Calculated properties

Compound & Space group & Case & Method & Remark & Result \\
\hline
HfO2 & Pca21 & interstitial O, charge -1, spin 1/2, about C1 symmetry, nucleus: O with 1 O at 2.00 Å and 3 Hf at 2.06 to 2.32 Å, part of the defect, 2.0 Å from the atom with the most spin & r2SCAN on HSE06 geometries & this charge is never the stable one; the electron may be partly the host's own; in a test radical the isotropic part was over 25% off the all-electron value & isotropic ¹⁷O hyperfine coupling a -99.6 MHz; axial ¹⁷O hyperfine coupling b (A∥ = a + 2b) -60.4 MHz \\
monoclinic ZrO₂ & P2₁/c & substitutional Al on the Zr site (Al_Zr), charge 0, spin 1/2, about C1 symmetry, nucleus: O with 3 Zr at 2.03 to 2.18 Å, 2.98 Å from the atom with the most spin & r2SCAN on HSE06 geometries & a lower, rearranged state exists; in a test radical the isotropic part was over 25% off the all-electron value & isotropic ¹⁷O hyperfine coupling a -4.61 MHz; axial ¹⁷O hyperfine coupling b (A∥ = a + 2b) -4.65 MHz \\
ZrHfO₄ & Pc & complex formed by an O monovacancy and substitutional C on the O site (V_O–C_O), polar orthorhombic phase, Hf and Zr in alternate (001) planes, charge +1, spin 1/2, on the O site with 2 Hf and 2 Zr at a mean 2.19 Å and the O site with 2 Hf and 2 Zr at a mean 2.19 Å, about C1 symmetry, nucleus: O with 2 Hf at 2.04 to 2.13 Å and 1 Zr at 2.14 Å, 2.84 Å from the atom with the most spin & r2SCAN on HSE06 geometries & this charge is never the stable one; in a test radical the isotropic part was over 25% off the all-electron value & isotropic ¹⁷O hyperfine coupling a -11.1 MHz; axial ¹⁷O hyperfine coupling b (A∥ = a + 2b) -6.02 MHz \\
low quartz (SiO₂) & - & complex formed by substitutional F on the O site and substitutional F on the O site (F_O–F_O), charge -1, spin 1/2, about C1 symmetry, nucleus: O with 2 Si at 1.58 to 1.70 Å, 1.7 Å from the atom with the most spin & r2SCAN on HSE06 geometries & this charge is never the stable one; in a test radical the isotropic part was over 25% off the all-electron value & isotropic ¹⁷O hyperfine coupling a -100 MHz; axial ¹⁷O hyperfine coupling b (A∥ = a + 2b) -6.94 MHz \\
α-Al₂O₃ & R-3c & complex formed by an Al monovacancy and substitutional Si on the Al site (V_Al–Si_Al), charge +1, spin 3/2, about C3 symmetry, nucleus: O with 4 Al at 1.86 to 2.07 Å, 2.28 Å from the atom with the most spin, mean of 3 alike & DD-PBE0 on HSE06 geometries & the ground state is unsure & isotropic ¹⁷O hyperfine coupling a -12.5 MHz; axial ¹⁷O hyperfine coupling b (A∥ = a + 2b) -8.13 MHz; quadrupole coupling eQVzz/h of ¹⁷O 3.40 MHz; net spin on the atom (in its Voronoi cell) 0.138 electrons \\
ZnGaInO₄ & P2/m & complex formed by substitutional N on the O site and substitutional Li on the Zn site (N_O–Li_Zn), Ga and Zn ordered in rows, charge +3, spin 1/2, on the O site with 2 Ga and 2 Zn at a mean 1.99 Å, about C1 symmetry, nucleus: O with 1 N at 1.32 Å and 2 In at 2.22 to 2.46 Å, 1.32 Å from the atom with the most spin & PBEsol on HSE06 geometries & - & isotropic ¹⁷O hyperfine coupling a -9.76 MHz; axial ¹⁷O hyperfine coupling b (A∥ = a + 2b) -34.1 MHz; quadrupole coupling eQVzz/h of ¹⁷O -10.2 MHz; net spin on the atom (in its Voronoi cell) 0.201 electrons \\
beta-Ga2O3 & C2/m & Na on Ga's site, charge -1, spin 1/2, on the Ga site with 6 O at a mean 2.00 Å, about C1 symmetry, nucleus: O with 2 Ga at 1.77 to 1.78 Å and 1 Na at 2.11 Å, 3.18 Å from the atom with the most spin & DD-PBE0 on HSE06 geometries & - & isotropic ¹⁷O hyperfine coupling a -3.37 MHz; axial ¹⁷O hyperfine coupling b (A∥ = a + 2b) -2.81 MHz; net spin on the atom (in its Voronoi cell) 0.015 electrons \\
bixbyite In2O3 & Ia-3 & Co on In's site, charge 0, spin 2, on the In site with 6 O at a mean 2.18 Å, about S6 symmetry, nucleus: O with 1 Co at 2.06 Å and 3 In at 2.16 to 2.23 Å, 2.06 Å from the atom with the most spin, mean of 6 alike & PBEsol on HSE06 geometries & - & isotropic ¹⁷O hyperfine coupling a -11.9 MHz; axial ¹⁷O hyperfine coupling b (A∥ = a + 2b) -3.73 MHz; net spin on the atom (in its Voronoi cell) 0.133 electrons \\
w-AlN & - & complex formed by an Al monovacancy and substitutional O on the N site (V_Al–O_N), charge -1, spin 1/2, about C1 symmetry, nucleus: O with 3 Al at 1.81 to 1.82 Å, part of the defect, 3.56 Å from the atom with the most spin & PBEsol on HSE06 geometries & - & isotropic ¹⁷O hyperfine coupling a 0.85 MHz; axial ¹⁷O hyperfine coupling b (A∥ = a + 2b) -0.13 MHz; quadrupole coupling eQVzz/h of ¹⁷O 3.33 MHz; net spin on the atom (in its Voronoi cell) 0.001 electrons \\
wurtzite ZnO & P6₃mc & substitutional C on the O site (C_O), charge 0, spin 1, about C1 symmetry, nucleus: O with 4 Zn at 1.98 to 2.01 Å, 3.15 Å from the atom with the most spin & DD-PBE0 on HSE06 geometries & - & isotropic ¹⁷O hyperfine coupling a -12.4 MHz; axial ¹⁷O hyperfine coupling b (A∥ = a + 2b) -4.02 MHz; net spin on the atom (in its Voronoi cell) 0.048 electrons \\
quartz-type GeO₂ & - & Ge monovacancy (V_Ge), charge -3, spin 1/2, about C1 symmetry, nucleus: O with 1 Ge at 1.77 Å, with the most spin & HSE06 hybrid DFT & this charge is never the stable one & isotropic ¹⁷O hyperfine coupling a -34.2 MHz; axial ¹⁷O hyperfine coupling b (A∥ = a + 2b) -138 MHz; quadrupole coupling eQVzz/h of ¹⁷O -14.8 MHz; field-gradient asymmetry η 0.87; net spin on the atom (in its Voronoi cell) 0.964 electrons; net s spin on the atom (in its PAW sphere) 0.011 electrons \\
anatase (TiO₂) & - & substitutional N on the O site (N_O), charge +2, spin 1/2, about Cs symmetry, nucleus: O with 1 N at 1.37 Å and 2 Ti at 1.96 to 2.09 Å, 1.37 Å from the atom with the most spin & DD-PBE0 on HSE06 geometries & this charge is never the stable one & isotropic ¹⁷O hyperfine coupling a -24.5 MHz; axial ¹⁷O hyperfine coupling b (A∥ = a + 2b) -48.2 MHz; quadrupole coupling eQVzz/h of ¹⁷O -9.86 MHz; net spin on the atom (in its Voronoi cell) 0.266 electrons \\